Calculated properties

1. SiC₂N₄ (space group Pn3̄m), ruthenium incorporated on the silicon sublattice (Ru_Si), 1/8 substitution: AM05 (remark: doubtful: it includes the strain energy of another functional's geometry) substitution energy 6.54 eV
2. K₄Ta₃NbO₁₂ (space group R3̄m), calcium incorporated on the potassium sublattice (Ca_K) (site 1 of 2), 1/8 substitution: MACE-MPA-0 (machine-learned potential) substitution energy -2.14 eV
3. Ag₃Cu₃P₂S₈ (space group P1), cobalt incorporated on the copper sublattice (Co_Cu) (site 2 of 3), 1/6 substitution: DFT-r2SCAN substitution energy 0.36 eV
4. Ru3Rh2CoAl6 (space group C2/m), Pd substituting for Ru (site 1 of 2), 1 in 6: DFT-r2SCAN substitution energy -0.59 eV
5. thortveitite (Sc₂Si₂O₇), tantalum incorporated on the scandium sublattice (Ta_Sc), 1/6 substitution: DFT (LDA) (remark: doubtful: it includes the strain energy of another functional's geometry) substitution energy 5.66 eV
6. Cd₃ZnSeTe₃ (space group Pmm2), gallium incorporated on the cadmium sublattice (Ga_Cd) (next to 1 Se and 3 Te), 1/12 substitution: DFT (LDA) (remark: doubtful: it includes the strain energy of another functional's geometry) substitution energy 0.63 eV
7. AlAsSe₃ (space group C2/m), tellurium incorporated on the selenium sublattice (Te_Se) (next to 2 Al and 1 As), 1/18 substitution: rVV10 substitution energy 0.69 eV
8. ordered Hf₀.₇₅Ti₀.₂₅S₂ (space group R3̄m), lanthanum incorporated on the hafnium sublattice (La_Hf), 1/12 substitution: SCAN+rVV10 (remark: doubtful: the cell isn't fully relaxed) substitution energy 1.21 eV